crystal & symmetry & system & theory & electron drift mobility in the field direction from Monte Carlo simulation at 600 K [cm2/V·s] \\
\hline
ordered AgIn$_{0.5}$Ga$_{0.5}$O$_2$ & P2/m & bands: hse06, direction: fastest, kelvin: 600, field: 100, length: 50 & ensemble Monte Carlo (on r2SCAN's valleys corrected by HSE06) & 110 \\